| crystal | space group | case | method | remark | result |
|---|---|---|---|---|---|
| α-quartz SiO2 | P3221 | P on Si's site next to interstitial H, net spin 1 μB at charge +1 and 0 μB at charge 0, in a metastable form at charge 0 | DD-r²SCAN | it has rearranged away from the named sites; one charge is never the lowest (negative U); such values missed their lab check | relaxation energy (charge +1, from the geometry of charge 0) 1.95 eV; relaxation energy (charge 0, from the geometry of charge +1) 2.17 eV |
| monoclinic HfO2 | P21/c | Rh on Hf's site, charge +2, spin 3/2, about C1 symmetry, nucleus: O with 1 Rh at 2.13 Å and 3 Hf at 2.20 to 2.45 Å, 2.13 Å from the atom with the most spin | HSE | a lower, rearranged state exists | net p spin on the atom (in its PAW sphere) 0.055 electrons |